First-principles data

MoOS in F-43m; DFT-PBEsol (remark: without LO-TO splitting); maximum zone-center phonon frequency (no LO-TO splitting) 402 cm-1
zirconium platinum silicide ZrPtSi in Pnma; DFT-PBE; bulk modulus 184 GPa
CaNi4O8 in R-3m, -1.2% biaxial strain in the (0001) plane; DFT-PBE; maximum site-projected spin moment 1.270 μB; E_strained − E_unstrained 3.513 meV per atom; ⟨σ∥⟩ (tension positive) -3.395 GPa
ordered Hf₀.₅Ti₀.₅O₂ in P4̄m2; GW (G₀W₀@LDA); calculated band-gap energy 3.94 eV; vs expt.: Hf0.5Ti0.5O2 (orthorhombic, Pbcn): optical gap = 3.42 eV (film, annealed, indirect allowed transition, XPS Hf:Ti 0.38:0.62, optical absorption)